Crystal; Case; Theory; Remark; Result
bare (111) face of copper; "reaction Ru(EtCp)2 → C14H17Ru* + H* (by C-H scission; Ru(EtCp)2 = bis(ethylcyclopentadienyl)ruthenium) at a full inhibitor layer of 1-hexene (bound by BuCHCH2 → C6H11* + ½ H2; 2.7 per nm²), less one molecule per cell,, 1.48 nm² of surface per supercell"; optB88-vdW//r2SCAN+rVV10; not checked against measurements; reaction energy (from the separated reactants to the adsorbed products) -0.72 eV
non-crystalline HfO2 with 6.7 surface OH groups per square nanometer; "reaction Hf(NMe2)4 → HfC8H24N4(H)* (in which the surface's O-H bond parts, with what it took from the surface in brackets; Hf(NMe2)4 = tetrakis(dimethylamido)hafnium) at a full inhibitor layer of p-toluidine (bound by toluidine + OH* → C7H8N* + H2O; 4.2 per nm²), 1.19 nm² of surface per supercell"; ωB97M-V//r2SCAN+rVV10; "not checked against measurements; a higher saddle may lie on the way; one patch of a glass that a learned potential made"; "transition-state energy (relative to the separated reactants) 2.45 eV; activation barrier (from the adsorbed state) 3.22 eV"
bare (110) face of tungsten; "reaction [C6H5N]H* + SiH3(NSi2H6) → [C6H5N]SiH3* + disilazane at a full inhibitor layer of aniline (bound by aniline → C6H6N* + ½ H2; 2.7 per nm²), 10 Pa gas pressure, 1.48 nm² cell"; transition-state theory on optB88-vdW//r2SCAN+rVV10; "not checked against measurements; from a constrained structure, not a true saddle; other bonds change too; with estimated vibrations"; "log10 of the net rate per site in s⁻¹, ignoring competing reactions (150 °C) -3.1; log10 of the net rate per site in s⁻¹, ignoring competing reactions (250 °C) -3.4; log10 of the net rate per site in s⁻¹, ignoring competing reactions (350 °C) -3.5"
non-crystalline SiO2 with 4.1 surface OH groups per square nanometer; "reaction O-[C3H9Si]* + TiI4 → O-TiI3* + [C3H9Si]I at a full inhibitor layer of (dimethylamino)trimethylsilane (bound by SiMe3(NMe2) + H* → SiC3H9* + C2H7N; 2.8 per nm²), less one molecule per cell,, 10 Pa gas pressure, 1.45 nm² cell"; transition-state theory on optB88-vdW//r2SCAN+rVV10; "not checked against measurements; one patch of a glass that a learned potential made; the slab has a lower form; with estimated vibrations"; "log10 of the net rate per site in s⁻¹, ignoring competing reactions (250 °C) -14.7; log10 of the net rate per site in s⁻¹, ignoring competing reactions (400 °C) -11.6; log10 of the net rate per site in s⁻¹, ignoring competing reactions (550 °C) -9.6"
bare TiN(100); "Mo(CO)6 adsorbed on a full inhibitor layer of pyrrole (bound by pyrrole → C4H4N* + ½ H2; 3.9 per nm²), 1.78 nm² cell, gas at 10 Pa"; transition-state theory on rev-vdW-DF2//r2SCAN+rVV10; "not checked against measurements; the inhibitors move aside, over an unknown barrier; with estimated vibrations"; log10 of the equilibrium fractional coverage by the intact molecule, ignoring reactions (250 °C) -11.5
Ru(0001), with a quarter layer of O in hcp hollows (2×2); "reaction HfCl4 → HfCl3* + Cl* at a full inhibitor layer of aniline (bound by aniline → C6H6N* + ½ H2; 4.0 per nm²), less one molecule per cell,, 1.76 nm² cell, gas at 10 Pa"; transition-state theory on rev-vdW-DF2//r2SCAN+rVV10; "not checked against measurements; from a constrained structure, not a true saddle; with estimated vibrations"; "log10 of the net rate per site in s⁻¹, ignoring competing reactions (150 °C) 4.1; log10 of the net rate per site in s⁻¹, ignoring competing reactions (250 °C) 3.9; log10 of the net rate per site in s⁻¹, ignoring competing reactions (350 °C) 3.4"